Computed values

Mg₂NbPd₃(110) surface (space group P4/mmm, No. 123), 8.2 Å thick film; DFT (r2SCAN); work function φ: 4.2 eV
Au₄In₂Sb(112̄0) surface (space group R3̄m, No. 166), 5.4 Å thick film; DFT (r2SCAN); work function φ: 4.5 eV
Sc₅CN₄(001) surface (space group I4/m, No. 87), 9.0 Å thick film; DFT (PBEsol); work function φ: 4.1 eV
TiPt2Al (space group P4/mmm), (110) surface, 8.0 Å film; hybrid DFT (HSE06); work function φ: 4.6 eV
Hf₃PdNi₂Al₃(101̄0) surface (space group P6̄2m, No. 189), 18.0 Å thick film; r2SCAN+rVV10; work function φ: 4.1 eV
AgPSe(100) surface (space group Pnma, No. 62), 6.1 Å thick film; DFT (LDA); work function φ: 4.8 eV
Fe4Co3 (space group R-3m), (0001) surface, 17.0 Å film; r2SCAN+rVV10; work function φ: 4.1 eV
Au₅Cu₄Ge(101) surface (space group P4/mmm, No. 123), 12.2 Å thick film; DFT (r2SCAN); work function φ: 4.7 eV
PtAu₄Ag₄(001) surface (space group I4/mmm, No. 139), 6.2 Å thick film; DFT (r2SCAN); work function φ: 4.8 eV
YNi₂CuGa₄(101̄0) surface (space group R3̄m, No. 166), 3.5 Å thick film; N12 (remark: doubtful: the cells may differ in a second way, such as a distortion that only some of them made, so their differences needn't come from the stated change); work function φ: 3.9 eV
LaPtAs(112̄0) surface (space group P6̄m2, No. 187), 10.8 Å thick film; DFT (PBEsol); work function φ: 3.8 eV
Co₂Pt₆Ni(010) surface (space group Fmmm, No. 69), 5.6 Å thick film; BEEF-vdW; work function φ: 5.6 eV
Fe₃Sn, (101̄0) surface slab, thickness ~9 Å, Ga replacing the outermost Sn atoms; HSE03 (remark: doubtful); work function φ: 4.4 eV
Pd₄Au₅, (100) surface slab, slab thickness ca. 8 Å, Miller indices {110} in the underlying cubic lattice, Ag substitution at the outermost Au positions; DFT (PBEsol); work function φ: 4.8 eV
LaYPdCu (space group F-43m), (110) surface, 7.5 Å film; hybrid DFT (HSE06); work function φ: 3.0 eV
Ti₃W₄(0001) surface (space group R3̄m, No. 166), 12.7 Å thick film; r2SCAN+SOC; work function φ: 4.5 eV
CuAl2-type Ta₂Ni(100) surface, 12.3 Å thick film; mBEEF; work function φ: 3.7 eV
HfFeRhAl (space group F-43m), (110) surface, 6.5 Å film; DFT (r2SCAN) (remark: doubtful); work function φ: 4.5 eV
CaIr₂O₆(101̄1) surface (space group P3̄1m, No. 162), 13.2 Å thick film; MVS (remark: doubtful); work function φ: 5.7 eV
Rh₈Sn(100) surface (space group I4/mmm, No. 139), 8.1 Å thick film; optPBE-vdW; work function φ: 4.7 eV
ScHfCuGa(110) surface (space group F4̄3m, No. 216), 9.2 Å thick film; vdW-DF; work function φ: 3.6 eV
Rb4IrO4 (space group C2/m), (010) surface, 12.9 Å film; DFT (LDA); work function φ: 2.7 eV
CaPd₂Sn(101̄0) surface (space group P6₃/mmc, No. 194), 11.8 Å thick film; SCAN+rVV10; work function φ: 3.6 eV
YTaGe(100) surface (space group P4/nmm, No. 129), 4.0 Å thick film; DFT (LDA); work function φ: 3.5 eV
Y4Zn3Sn (space group R-3m), (10-10) surface, 4.4 Å film; hybrid DFT (HSE06); work function φ: 3.3 eV
CaLa₂As₂(100) surface (space group P4/mbm, No. 127), 12.0 Å thick film; hybrid DFT (HSE06); work function φ: 3.1 eV
Ca₄Se₃(112̄0) surface (space group R3̄m, No. 166), 10.3 Å thick film; SG4; work function φ: 2.5 eV
TaCoNiSi₃(112̄0) surface (space group R3m, No. 160), 9.6 Å thick film; DFT (r2SCAN); work function φ: 4.6 eV
NiSnBi, (112̄0) surface slab, ca. 8 Å thick, in the ordered crystal's own setting; vdW-DF-cx; work function φ: 4.2 eV
Pd₂Au₆Al, (100) surface slab, roughly 14 angstroms thick, using the ordered phase's crystallographic axes, outermost gold atoms replaced by copper; DFT (r2SCAN); work function φ: 4.7 eV
ordered Ti₂Ge₀.₅Si₀.₅(101) surface (space group P4/mcc, No. 124), 9.6 Å thick film; hybrid DFT (HSE06); work function φ: 3.6 eV
Ca₃Au₉Sn₂(001) surface (space group C2/m, No. 12), 13.4 Å thick film; r2SCAN+SOC; work function φ: 3.7 eV